First-principles data

Task: estimate the r²SCAN result for the (221) surface of monoclinic Ti8O2N3 (space group C2/m).
Answer: surface energy 1.64 J m-2

Task: estimate the r²SCAN result for monoclinic Cu3Mn3O8 (space group C2/m).
Answer: ρ_calc 5.70 g/cm3, energy above the lowest-energy combination of other phases 11 meV atom⁻¹, cohesive energy (E_coh) 4.67 eV/atom and N(E_F) 0.03 per eV per atom

Q: What does r²SCAN give for orthorhombic Mn5GeSi2 (space group Cmcm)?
A: The B_0 is 142 GPa.

Task: estimate the r²SCAN result for 2H-LiNbS2.
Answer: total magnetic moment per atom 0.00 Bohr magnetons per atom

Q: What does r2SCAN+rVV10 give for 2H-vanadium diselenide?
A: The ρ_calc is 5.64 g/cm3, the energy above the lowest-energy combination of other phases is 6 meV atom⁻¹ and the cohesive energy (E_coh) is 4.30 eV/atom.

Task: estimate the PBEsol result for the (121) surface of perovskite HoGaO3.
Answer: surface energy 1.38 J m-2

Q: What does r²SCAN give for the (111) surface of tetragonal Ni5SiB (space group P4/mmm)?
A: The surface energy is 2.36 J m-2.

Q: What does the study of a defect (r2SCAN, against HSE06's band edges) give for Tl_{Zn} in monoclinic MgZn2Se3 (space group Cc)?
A: The defect formation energy E_f (E_F at midgap, most favorable chemical potentials) is 0.61 eV.

Q: What does r²SCAN give for the (041) surface of orthorhombic HfBi (space group Cmcm)?
A: The surface energy is 0.76 J m-2.

Task: estimate the r²SCAN result for the (0001) surface of ErOF (space group R-3m).
Answer: surface energy 0.54 J m-2

Task: estimate the vdW-DF-cx result for monoclinic zirconium molybdate (space group C2/m).
Answer: total magnetic moment per atom 0.00 Bohr magnetons per atom

Task: estimate the the study of adsorption in the RPA (on RPBE's orbitals and structures) result for the (0001) surface of D024 HfPt3 (sites: 2).
Answer: RPA energy of CO bound to a single surface atom minus that at its lowest-energy other site -0.08 eV